Computed values

crystal, symmetry, system, theory, remark, result
GaAs, -, under biaxial strain of -2.4% in the (001) plane, PW91, -, energy relative to the unstrained structure 9.458 meV per atom; average of the two in-plane principal stresses (tension taken as positive) -2.750 GPa
Sn2SiGe3, P3m1, under biaxial strain of -0.75% in the (0001) plane, r²SCAN, -, energy relative to the unstrained structure 1.633 meV per atom; average of the two in-plane principal stresses (tension taken as positive) -1.215 GPa
Ba2OS, R-3m, under biaxial strain of +2% in the (0001) plane, PET-OMat-S (machine-learned potential), -, energy relative to the unstrained structure 6.043 meV per atom; average of the two in-plane principal stresses (tension taken as positive) 1.740 GPa
PtCuAl3, P3m1, "biaxially strained by +2% in the (0001) plane, cell otherwise fixed", EAM (force field), doubtful: it relaxed to a cell whose proportions differ from the given one's by over 8%, energy relative to the unstrained structure 7.316 meV per atom; average of the two in-plane principal stresses (tension taken as positive) 3.436 GPa
perovskite-type YRh3B, Pm-3m, +1.5% biaxial strain in the (110) plane, SevenNet-l3i5 (machine-learned potential), -, energy relative to the unstrained structure 4.447 meV per atom; average of the two in-plane principal stresses (tension taken as positive) 3.188 GPa
MnNi3, P4/mmm, "ε_[001] = -0.8%, uniaxial", MEAM (force field), -, energy relative to the unstrained structure 0.287 meV per atom; stress along the uniaxial loading direction (positive for tension) -1.009 GPa
ZnSiO3, C2/m, -2.4% biaxial strain in the (010) plane, GGA-PBE, doubtful, energy relative to the unstrained structure 14.41 meV per atom
HgZnTe2, P3m1, "biaxially strained by +1.5% in the (0001) plane, cell otherwise fixed", GGA-PBE, -, energy relative to the unstrained structure 3.694 meV per atom; average of the two in-plane principal stresses (tension taken as positive) 1.207 GPa
Re2WMoO12, P4mm, "biaxially strained by +1.6% in the (001) plane, cell otherwise fixed", GGA-PBEsol, doubtful: the cell's symmetry or starting geometry may have kept it from a lower structure, energy relative to the unstrained structure 13.07 meV per atom; average of the two in-plane principal stresses (tension taken as positive) 8.817 GPa
Ru5GeSi2, P2/m, under biaxial strain of -2% in the (100) plane, GGA-PBE, -, energy relative to the unstrained structure 12.18 meV per atom; average of the two in-plane principal stresses (tension taken as positive) -7.248 GPa
W2SSe3, P3m1, "ε_[1-100] = +0.75%, uniaxial", r2SCAN+D3(BJ), -, energy relative to the unstrained structure 0.719 meV per atom; stress along the uniaxial loading direction (positive for tension) 1.528 GPa
RbYOTe, Pmm2, under biaxial strain of -0.75% in the (001) plane, GGA-PBE, -, energy relative to the unstrained structure 0.418 meV per atom; average of the two in-plane principal stresses (tension taken as positive) -0.265 GPa